Calculated properties

At the DFT (PBEsol) level, CdGeN₂ (I4̄2d) (temperature: 300) shows a phonon thermal conductivity κph in the best heat-conducting direction at room temperature (Boltzmann transport, PBEsol functional) of 28.34 W m-1 K-1, a PBEsol Boltzmann-transport lattice thermal conductivity κl along the lowest-κ direction at room temperature of 25.58 W m-1 K-1, a κL,max/κL,min at room temperature from the PBEsol phonon BTE of 1.11, an average κL at room temperature without isotope scattering (PBEsol, phonon BTE) of 28.71 W m-1 K-1, a mean relative phonon linewidth at room temperature (BTE, PBEsol) of 0.7 % and a PBEsol BTE phonon MFP at 50% thermal conductivity accumulation at room temperature of 338.8 nm.
According to DFT (PBEsol), beta-VO₅P (temperature: 300) has a phonon thermal conductivity κph in the best heat-conducting direction at room temperature (Boltzmann transport, PBEsol functional) of 8.57 W m-1 K-1, an average κL at room temperature without isotope scattering (PBEsol, phonon BTE) of 4.78 W m-1 K-1, a four-phonon scattering fraction for heat-carrying phonons at room temperature (BTE, PBEsol) of 11 % and a PBEsol BTE phonon MFP at 50% thermal conductivity accumulation at room temperature of 15.2 nm.